IrNi3Si4 (Pm, No. 6), (100)-plane biaxial strain: +2% by DFT-PBE (remark: doubtful) → energy relative to the unstrained cell 7.171 meV/atom
RuCoCdAl (P4mm) by MACE-MPA-0 (machine-learned potential) → energy of formation -0.08 eV per atom
ordered Ge0.75Si0.25 (P-4m2, No. 115), -1% strain applied along the [001] axis by DFT-PBE → lattice constant a 4.023 Å, lattice constant c 5.613 Å, density 4.496 g/cm³, mean distance to the nearest neighbour 2.442 Å, shortest distance from Si to its first shell of neighbours 2.432 Å, longest distance from Si to its first shell of neighbours 2.432 Å
Ni2O3Sr (Pmmn, No. 59) by PBE+U → volume 14.1 Å³ per atom